According to PET-OMat-S (machine-learned potential), ScTaN2 (No. 194) (+3% [0001]/[1-100] shear strain) has an E_strain of 5.906 meV per atom and a τ of 5.716 GPa.
At the r2SCAN level, HfWO5 (No. 107) shows an electron band mass of 0.48 m_0.
At the PBE+D3(BJ) level, Zn2As2O7 (C2/m) shows a calculated Eg of 1.82 eV.
According to SevenNet-0 (machine-learned potential), In2YAl3N6 (No. 8) has an E_form of -0.86 eV per atom.